compound & space group & system & method & remark & result \\
\hline
Mn4Al3In & I4/mmm & - & MACE-MPA-0 (machine-learned potential) & doubtful: it relaxed to a cell whose proportions differ from the given one's by over 8% & mean atomic volume 14.4 Å3/atom \\
TlMgScCl6 & P312 & - & r2SCAN & - & softest optical mode frequency at q = 0 (negative if unstable) 40.61 cm^-1; average electronic part of the relative permittivity 3.032; directionally averaged long-wavelength refractive index 1.741; Δn (ne − no) -0.005 \\
Co2Fe3 & C2/m & ε_biax = -1.2% in the (001) plane & PBEsol & - & softest optical mode frequency at q = 0 (negative if unstable) 155.4 cm^-1 \\
Nb3Cu2 & I4/mmm & - & HSE06 & - & mean atomic volume 15.7 Å3/atom \\